Calculated properties

At the r²SCAN+rVV10 with HSE06 band edges level, a Mg interstitial defect in InAs (indium arsenide) (growth conditions most conducive to defect formation) (remark: further charges may be stable) shows an energy of defect formation with the Fermi level at the gap centre of 0.39 eV.
According to DFT-r2SCAN, Ge replacing Y paired with Zr replacing Y in C-type yttrium oxide (remark: some electrons of Ge_Y(-2) may be the host's own) has a binding energy of the complex (energy released on pairing) for (Ge_Y-Zr_Y)′′ from Ge_Y′′ + Zr_Y× of 0.91 eV.
According to DFT-r2SCAN, the (101) surface of SrPdF4 (I4/mcm) (ending in F over Pd and, on the other side, ending in F over Sr) has a mean surface excess energy per unit area of 0.70 J m⁻², a depth of empty surface states below the conduction band minimum of 0.24 eV and a half the trace of the mean surface stress tensor (tensile positive) of 0.0 N/m.
According to r²SCAN with HSE06 band edges, Ni on Ta's site in Ba3CdTa2O9 (P-3m1) (remark: further charges may be stable) has a 0–0 transition energy for electron capture starting from charge state -1 of 2.59 eV, a Franck–Condon shift for electron capture at charge -1 of 0.92 eV, a mean phonon energy of the q → q − 1 electron-capture transition with q = -1 of 70 meV, a lower bound on the HR factor for electron capture at charge -1 of 13.2, a classical electron capture barrier ΔEb (initial charge -1) of 0.76 eV and a PL peak position for radiative electron capture by the -1 charge state of 1.67 eV.